Calculated properties

[r2SCAN] Ruddlesden–Popper Ba3Zr2O7: rms displacement along one axis at 0 K (Ba) = 0.037 Å, rms displacement along one axis at 0 K (Zr) = 0.032 Å, rms displacement along one axis at 0 K (O) = 0.065 Å
[r2SCAN+rVV10] ZrTiS4 (C2/m): rms displacement along one axis at 0 K (Zr) = 0.043 Å, rms displacement along one axis at 0 K (Ti) = 0.055 Å, rms displacement along one axis at 0 K (S) = 0.050 Å